| Formula | System | Theory | Remark | Result |
|---|---|---|---|---|
| bare TiN(100) | reaction C6H18NSi2* → CH3* + C5H15NSi2* at a full inhibitor layer of hexamethyldisilazane (bound by SiMe3(NHSiMe3) → Si2C6H18N* + ½ H2; 1.7 per nm²), 1.78 nm² cell | transition-state theory on optB88-vdW//r²SCAN+rVV10 | r2SCAN+rVV10 missed its lab check on layers' densities and losses; an unconfirmed saddle; the products may lie far above their lowest places; the saddle may be that of another motion; with estimated vibrations | log10(k_rev/s⁻¹) at 250 °C 6.2 |
| bare W(110) slab | reaction SiH3(NSi2H6) → SiH3* + NSi2H6* at a full inhibitor layer of aniline (bound by aniline → C6H6N* + ½ H2; 2.7 per nm²), 1.48 nm² cell, gas at 10 Pa | transition-state theory on r²SCAN+rVV10 | not checked against measurements; an unconfirmed saddle; other bonds change too; the true top may be higher; with estimated vibrations | log10(k_rev/s⁻¹) at 250 °C 9.0; log10 of the forward turnover frequency in s⁻¹ at 250 °C, neglecting the reverse reaction 4.3 |
| amorphous HfO2 with 6.7 F per nm² | reaction [C2H6N]* + MoCl5 → Cl* + [C2H6N]MoCl4 at a full inhibitor layer of (dimethylamino)trimethylsilane (bound by SiMe3(NMe2) + F* → C2H6N* + SiC3H9F; 2.5 per nm²), 1.19 nm² cell, gas at 10 Pa | transition-state theory on HSE06-D3(BJ)//r²SCAN+rVV10 | not checked against measurements; an unconfirmed saddle; in the adsorbed product the ligand only bridges to the surface; one patch of a glass that a learned potential made; other bonds change too; the slab has a lower form; with estimated vibrations | log10(k_rev/s⁻¹) at 400 °C 4.5 |
| wurtzite CoO(0001) with 5.7 bridging OH per nm² (a model of cobalt's native oxide), carrying the product of Ru(dmbd)(CO)3 → Ru(dmbd)(CO)2* + CO | reaction Ru(dmbd)(CO)2* + H2 → Ru(dmbd)(CO)2(H2) (which leaves the surface), 1.40 nm² cell, gas at 10 Pa | transition-state theory on rev-vdW-DF2//r²SCAN+rVV10 | not checked against measurements; other bonds change too; this method nearly closes the oxide's gap | log10(k_rev/s⁻¹) at 250 °C 7.2 |
| bare Mo(110) slab | reaction C3H9Si* → CH3* + C2H6Si* at a full inhibitor layer of chlorotrimethylsilane (bound by SiMe3Cl → SiC3H9* + Cl*; 2.0 per nm²), 1.54 nm² cell | transition-state theory on r²SCAN+rVV10 | this method missed its lab check on layers' densities and losses; the products may lie far above their lowest places; with estimated vibrations | log10(k_rev/s⁻¹) at 250 °C 9.7 |